clean Si(111)-2×2 with adatoms, band of the symmetric Si-H stretch of SiH2 bonded to Cl and Si (one mode per cell) at the reacting site after the step SiH2Cl2(g) → SiH2Cl* + Cl* (at an adatom and the nearest rest atom (bare Si and bare Si)), cell covering 1.5 square nanometres | rev-vdW-DF2 (remark: the product may have lower forms) | harmonic vibrational frequency: 2125 cm^-1
α-cristobalite SiO2(101) with 4.9 single silanols per nm², gain peak (mostly the O-H stretch of weakly hydrogen-bonded OH bonded to Si) in the infrared difference spectrum (after less before, reacting groups only, field normal to the surface, 20 cm-1 line width) of the step O-H* + GaMe3 → O-GaMe2* + CH4, 1.6 nm² cell | r²SCAN+rVV10 (remark: such values missed their lab check in r2SCAN+rVV10; the product may have lower forms) | harmonic vibrational frequency: 3636 cm^-1